First-principles data

When an O atom (bonded to 2 In and 2 Ga; to 1 In and 2 Ga without the defect; 2.41 Å from the defect) at interstitial H (charge -1; as H on metal; nearest metals Ga at 1.6 Å, Ga at 1.8 Å, Ga at 2.6 Å, Zn at 2.7 Å and Zn at 3.4 Å) in amorphous InGaZnO4 of low density (5.24 g/cm³) is calculated with r²SCAN (remark: such values missed their lab check; a learned potential made the glass; usually not the lowest form at this charge), the ¹⁷O quadrupolar coupling constant C_Q is -1.88 MHz and the EFG asymmetry parameter η is 0.63.